DFT results

crystal  case  theory  remark  EB(Ti 2p3/2) (adsorbate-free surface E_vac = 0, calibrated to one experimental line) [eV]
hydroxylated anatase TiO₂ (001) facet with 4.7 singly coordinated OH groups per nm²  surface Ti atom (bonded to 5 O, and to O of the adsorbate; 1.5 Å below the adsorbate-free surface's top heavy atom) beside the adsorbed product of the step O-H* + Ti(OEt)4 → O-Ti(OEt)3* + EtOH, 0.78 nm⁻² coverage  PBEsol ΔSCF on r2SCAN+rVV10 geometries  its lab check passed, but had no case like this; the real surface's full reconstruction is left out; its calibration, in a metal, may not carry over; the product may have lower forms; less sure for a transition metal in a compound  462.89